| Compound | Space group | System | observed | Theory | Remark | Calculated energy gap [eV] |
|---|---|---|---|---|---|---|
| Al<sub>2</sub>SSe<sub>2</sub> | Cc | using the Ga<sub>2</sub>SSe<sub>2</sub> cell parameters | - | HSE06 | - | 3.7 |
| BaSr3O4 | Pm-3m | at 4 GPa | - | N12-SX | - | 3.9 |
| ZrTiCu<sub>2</sub>Si<sub>4</sub> (zirconium titanium copper silicide) | P4mm | - | - | HSE03 | - | 0.0 |
| Ba<sub>6</sub>S<sub>5</sub>Te | C2/m | +2.25% shear deformation between [001] and [010] | - | RS-DDH+SOC | - | 3.2 |
| SrH<sub>2</sub>S<sub>2</sub> | P-3m1 | - | - | HSE06 | - | 4.5 |
| Ti<sub>2</sub>Ag<sub>5</sub>Au intermetallic | Cmmm | - | - | HSE06 | - | 0.0 |
| MgSnO<sub>3</sub> (magnesium tin oxide) | R32 | - | MgSnO3 (phase not stated): optical gap 3.38 eV (film, direct allowed, spray-deposited from 1:1 Mg:Sn solution, annealed at 500 C, Tauc plot) | GW (G0W0@HSE06) | - | 4.9 |
| Au<sub>2</sub>Sn<sub>3</sub>In intermetallic | P-6m2 | - | - | HSE06 | doubtful: it relaxed to a cell whose proportions differ from the given one's by over 8% | 0.0 |
| InB<sub>3</sub>N<sub>3</sub>As | R3m | - | - | LDA | - | 0.0 |
| HfTaTi<sub>2</sub>N<sub>4</sub> (hafnium tantalum titanium nitride) | Pmm2 | - | - | HSE06 | - | 0.0 |
| B<sub>2</sub>PAs | P-4m2 | - | - | HSE06 | - | 1.8 |
| ZnAl<sub>2</sub>O<sub>4</sub> spinel | Fd-3m | - | - | WC | - | 4.0 |